Formula	Case	Theory	Remark	Result
Si(111) surface with each topmost Si atom bonded to one H atom	etch step (*Si)GeCl3 + H2O(g) → *SiH + GeCl3(OH)(g) (H2O breaking the last Ge-Si back bond), supercell cross-section 1.15 nm²	transition-state theory on HSE06-D3(BJ)//r2SCAN+rVV10 with a CCSD(T) cluster correction	r2SCAN+rVV10 missed its lab check on barriers	log10(r/s⁻¹) for barrier crossing per vacant site from the gas at 1 Torr and 25 °C -39.1; log10(r/s⁻¹) for barrier crossing per vacant site from the gas at 1 Torr and 250 °C -21.1; log10(r/s⁻¹) for barrier crossing per vacant site from the gas at 1 Torr and 600 °C -11.4; log₁₀ of the surface reaction rate constant k (s⁻¹) from the adsorbed state at 25 °C -33.1; log₁₀ of the surface reaction rate constant k (s⁻¹) from the adsorbed state at 250 °C -14.1
amorphous SiO2 with 4.1 Si-CH3 per nm²	etch step (*O)2Si(CH3)2 + HCl(g) → (*O)SiCl(CH3)2 + *OH (HCl breaking the Si-O back bond), at the Si that starts bonded to O at 1.64, O at 1.65, C at 1.84 and C at 1.85 Å, whose 1.65 Å bond breaks, 1.45 nm² cell	transition-state theory on RPBE//r2SCAN+rVV10	r2SCAN+rVV10 missed its lab check on barriers; may include the release of crowding strain; one patch of a glass that a learned potential made; one site of one small amorphous model	log10(r/s⁻¹) for barrier crossing per vacant site from the gas at 1 Torr and 25 °C -24.4; log10(r/s⁻¹) for barrier crossing per vacant site from the gas at 1 Torr and 250 °C -12.9; log10(r/s⁻¹) for barrier crossing per vacant site from the gas at 1 Torr and 600 °C -6.7
bare Ge(001)-2×1 surface	reaction NH3(g) → NH2* + H* (dissociative adsorption) at neighbouring atoms of two dimers in one row (bare Ge and bare Ge), periodic surface cell, 2.56 nm²	transition-state theory on HSE06-D3(BJ)//r2SCAN+rVV10	r2SCAN+rVV10 missed its lab check on barriers	log10(rate/s⁻¹) per free site from the gas at 1 Torr, 300 °C 0.2; log10(rate/s⁻¹) per free site from the gas at 1 Torr, 400 °C 0.4; log10(rate/s⁻¹) per free site from the gas at 1 Torr, 500 °C 0.6; log10 k (s⁻¹) for barrier crossing from the adsorbed state, 300 °C 0.9; log10 k (s⁻¹) for barrier crossing from the adsorbed state, 400 °C 2.6; log10 k (s⁻¹) for barrier crossing from the adsorbed state, 500 °C 3.8
bare Si(001)-2×1 surface	reaction SbH3(g) → SbH2* + H* (dissociative adsorption; SbH2 goes to the Si atom and H to the Ge atom) at the two atoms of one dimer (bare Si and bare Ge), periodic surface cell, 2.36 nm²	transition-state theory on rev-vdW-DF2//r2SCAN+rVV10	r2SCAN+rVV10 missed its lab check on barriers; a lower path may exist	log10(rate/s⁻¹) per free site from the gas at 1 Torr, 400 °C 3.7; log10(rate/s⁻¹) per free site from the gas at 1 Torr, 600 °C 3.4; log10(rate/s⁻¹) per free site from the gas at 1 Torr, 800 °C 3.3; log10(rate/s⁻¹) per free site from the gas at 1 Torr, 1000 °C 3.2; log10 k (s⁻¹) for barrier crossing from the adsorbed state, 400 °C 8.1; log10 k (s⁻¹) for barrier crossing from the adsorbed state, 600 °C 9.1